Compound  Space group  Functional  Net magnetic moment [μB/atom]
tetragonal ordered Mg₀.₂₅Hg₀.₅Zn₀.₂₅S  I4̄2m  DFT-r2SCAN  0.00
tetragonal TlIBr  I4̄m2  r2SCAN+rVV10  0.05
VGaAl2  P42/mmc  DFT-r2SCAN  0.00
trigonal NaBeAlF₆  P3̄1c  DFT-r2SCAN  0.00
cubic Tl₂AgScF₆  Fm3̄m  r2SCAN+rVV10  0.00
zinc-blende technetium mononitride  -  r2SCAN+rVV10  0.00
hexagonal Rh₆GeBiAs₃  P6̄m2  DFT-r2SCAN  0.00
rhombohedral LiAl(BF₄)F₃  R3  r2SCAN+rVV10  0.00
rhombohedral MgMnBr₆  R3̄  r2SCAN+rVV10  0.38
ScPdZn  P-62m  DFT-r2SCAN  0.00
tetragonal NaCuAs  P4/nmm  DFT-PBE  0.00
trigonal NaMg₂Pd₂Pt  P3̄m1  DFT-r2SCAN  0.00